compound; space group; functional; remark; highest Γ-point phonon frequency [cm-1]
ZrRuAl; P-62m; PET-OMat-S (machine-learned potential); without LO-TO splitting; 331
MgSc5Se6; C2/m, No. 12; PBEsol; without LO-TO splitting; 255